{"formula": "BaSrCa2Au4Ag4", "sg": "C2/m", "xc": "vdW-DF-cx", "remark": "doubtful: it includes the strain energy of another functional's geometry", "enthalpy of mixing ΔH_mix from the P3̄m1 end members BaCaAu₂Ag₂ and SrCaAu₂Ag₂ [meV per atom]": 2.773}